## aqueous Si-Ge scission with OH⁻ as the etching species (SiH2(OH)-Ge(GeH3)3 cluster for SiGe), 1 M etchant, 3 more waters treated explicitly, associative channel
B3LYP-D4/C-PCM results
remark: this method missed its lab check; ωB97M-V's barriers for Ge and SiGe are far above those from measured etch rates
Gibbs free energy increase at 25 °C between the two points that define the ωB97M-V barrier: 63.7 kJ mol⁻¹

## AlN(10-10) passivated with a single OH on every outermost Al and a single H on every outermost N, etch step *Al + *OH + HBr(g) → *Al-Br + H2O(g) (HBr turning OH into H2O), 0.93 nm² surface cell
HSE06-D3(BJ)//r2SCAN+rVV10 results
remark: the saddle covers only a later part of the step; the surface is metastable, as it has a lower form
theoretical thin-slab bandgap (transition state, surface states included): 5.82 eV

## SiF3–OSi(OH)2F + H2O (aqueous Si–O cleavage assisted by H3PO4, SiO2 cluster model), 1 M etchant, 3 more waters treated explicitly, associative channel
LC-ωPBE-D3(BJ)/SMD//B3LYP-D4 results
remark: this method missed its lab check; the change with temperature is unreliable; rough, as its top isn't a saddle
log10(k_Eyring/s⁻¹) per bond at 80 °C with 1 mol/L etchant: 5.2
log10(k_Eyring/s⁻¹) per bond at 160 °C with 1 mol/L etchant: 4.5

## reaction Mo((CH3)3CN)2(N(CH3)2)2* + O* → Mo(CH3C(CH2)(CH3)N)((CH3)3CN)(N(CH3)2)2* + OH* on Mo(321)
harmonic transition-state theory on rev-vdW-DF2 results
remark: this method missed its lab check on barriers
log10(kf/s⁻¹) at 200 °C, per site at unit coverages: -6.4
log10(kf/s⁻¹) at 300 °C, per site at unit coverages: -3.4
log10(kf/s⁻¹) at 400 °C, per site at unit coverages: -1.2
log10 of the reverse rate constant in s⁻¹ at 300 °C, per site at unit coverages: -6.3